First-principles data

C_Si near the SiO2/4H-SiC polar-face interfaces (model 3), 1.7 Å from the Si-face 4H-SiC (0001) interface (interface 1) into the amorphous SiO2, bonded to 4 O; TASK (remark: one site in one model; the same calculation in HSE06 missed its lab check); transition level above valence band of 4H-SiC (0/-2) 2.39 eV
near-interface oxygen vacancy at Al2O3/4H-SiC(0001), 0.8 Å into a-Al2O3 from interface 1, Al2O3/4H-SiC(0001) (Si face); HSE06 (remark: one site in one model; a metastable level; includes a wider rearrangement of the stack; this method missed its lab check); transition level above valence band of 4H-SiC (+1/0) 1.04 eV